a-In–Ga–Zn–O with cation ratio In:Ga:Zn = 4:1:1, 11 O atoms (those within 4 Å of the defect) at interstitial H (charge -1; as H on metal; nearest metals Ga at 1.6 Å, Zn at 1.8 Å, In at 2.5 Å, Zn at 2.7 Å and Ga at 3.1 Å) by DFT (r2SCAN) (remark: not checked against measurements; a learned potential made the glass; usually not the lowest form at this charge; includes a lasting rearrangement of the glass; without the cell's charged background, about 0.2 eV higher per unit of positive charge) → mean initial-state O 1s binding-energy shift (relative to the same atoms without the defect) 0.06 eV
a-In–Ga–Zn–O with cation ratio In:Ga:Zn = 5:1:6, 12 O atoms (those within 4 Å of the defect) at an O vacancy holding one H (charge -1; as H on metal; the missing O was bonded to 3 In and 1 Zn; nearest metals Zn at 1.7 Å, In at 1.9 Å, In at 2.7 Å, Zn at 3.1 Å and In at 3.2 Å) by DFT (r2SCAN) (remark: not checked against measurements; a learned potential made the glass; metals trap two of the electrons, and in HSE06 such forms are almost never as stable as charge +1; without the cell's charged background, about 0.2 eV higher per unit of positive charge) → mean initial-state O 1s binding-energy shift (relative to the same atoms without the defect) -0.09 eV
a-In–Ga–Zn–O with cation ratio In:Ga:Zn = 1:3:6, 12 non-hydroxyl O atoms (those within 4 Å of the defect) at interstitial H (charge -1; as a hydroxyl; nearest metals Zn at 2.3 Å, Zn at 2.4 Å, Ga at 2.6 Å, Zn at 2.6 Å and In at 3.0 Å) by DFT (r2SCAN) (remark: not checked against measurements; a learned potential made the glass; metals trap two of the electrons, and in HSE06 such forms are almost never as stable as charge +1; includes a lasting rearrangement of the glass; without the cell's charged background, about 0.2 eV higher per unit of positive charge) → mean initial-state O 1s binding-energy shift (relative to the same atoms without the defect) -0.24 eV
a-In–Ga–Zn–O with cation ratio In:Ga:Zn = 2:3:1, 15 O atoms (those within 4 Å of the defect) at an O vacancy holding two H (charge 0; as two H on metals; the missing O was bonded to 1 In and 2 Ga; nearest metals Ga at 1.8 Å, In at 2.2 Å, Ga at 2.4 Å, Ga at 3.4 Å and Ga at 3.8 Å) by DFT (r2SCAN) (remark: not checked against measurements; a learned potential made the glass) → mean initial-state O 1s binding-energy shift (relative to the same atoms without the defect) -0.06 eV
a-In–Ga–Zn–O with cation ratio In:Ga:Zn = 10:1:1, 11 O atoms (those within 4 Å of the defect) at an O vacancy (charge +2; the missing O was bonded to 2 In and 1 Zn; nearest metals In at 2.4 Å, Zn at 2.5 Å, In at 2.6 Å, In at 3.3 Å and In at 3.6 Å) by DFT (r2SCAN) (remark: not checked against measurements; a learned potential made the glass; the structure isn't a minimum in HSE06; includes a lasting rearrangement of the glass; without the cell's charged background, about 0.2 eV higher per unit of positive charge) → mean initial-state O 1s binding-energy shift (relative to the same atoms without the defect) 0.07 eV
In-Ga-O in the amorphous phase (In:Ga at. ratio 3:1), 11 non-hydroxyl O atoms (those within 4 Å of the defect) at interstitial H (charge +1; as a hydroxyl; nearest metals In at 2.5 Å, In at 2.7 Å, In at 2.9 Å, In at 3.0 Å and In at 3.1 Å) by DFT (r2SCAN) (remark: not checked against measurements; a learned potential made the glass; without the cell's charged background, about 0.2 eV higher per unit of positive charge) → mean initial-state O 1s binding-energy shift (relative to the same atoms without the defect) 0.18 eV
amorphous Ga2O3 (a-Ga2O3), 12 O atoms (those within 4 Å of the defect) at an O vacancy (charge 0; the missing O was bonded to 3 Ga; nearest metals Ga at 1.4 Å, Ga at 1.7 Å, Ga at 2.5 Å, Ga at 3.3 Å and Ga at 3.4 Å) by DFT (r2SCAN) (remark: not checked against measurements; a learned potential made the glass) → mean initial-state O 1s binding-energy shift (relative to the same atoms without the defect) -0.05 eV
a-In–Ga–Zn–O with cation ratio In:Ga:Zn = 2:1:3, 10 non-hydroxyl O atoms (those within 4 Å of the defect) at interstitial H (charge -1; as a hydroxyl; nearest metals Zn at 2.5 Å, Zn at 2.5 Å, In at 2.7 Å, Ga at 2.7 Å and Zn at 3.2 Å) by DFT (r2SCAN) (remark: not checked against measurements; a learned potential made the glass; it may ionize in a larger cell; metals trap two of the electrons, and in HSE06 such forms are almost never as stable as charge +1; without the cell's charged background, about 0.2 eV higher per unit of positive charge) → mean initial-state O 1s binding-energy shift (relative to the same atoms without the defect) -0.16 eV
Ga-Zn-O in the amorphous phase (Ga:Zn at. ratio 5:1), 15 O atoms (those within 4 Å of the defect) at an O vacancy holding two H (charge 0; as two H on metals; the missing O was bonded to 2 Ga and 1 Zn; nearest metals Ga at 1.7 Å, Ga at 1.9 Å, Zn at 2.0 Å, Ga at 3.0 Å and Ga at 3.2 Å) by DFT (r2SCAN) (remark: not checked against measurements; a learned potential made the glass) → mean initial-state O 1s binding-energy shift (relative to the same atoms without the defect) -0.10 eV